Simulation summary

GGA-PBEsol gives As4Ru (P-1) an average electron effective mass of 0.39 m_e. r²SCAN gives ordered Rb0.5Cs0.5ZnP (P-3m1) an average electron effective mass of 0.40 m_e. MS2 gives InO4P (I41/amd) an average electron effective mass of 0.35 m_e. r²SCAN predicts that AgGa4InS4Se4 (P-42m) has an average electron effective mass of 0.20 m_e. r²SCAN+SOC gives La2LuAlS6 (R3) an average electron effective mass of 0.92 m_e. r²SCAN gives Mg2Zn3SSe4 (Cm) an average electron effective mass of 0.17 m_e. AK13 predicts that MgZnSnO4 (Imma) has an average electron effective mass of 0.35 m_e. GGA-PBEsol gives BaBr6CsKMn (P3m1) an average electron effective mass of 1.88 m_e.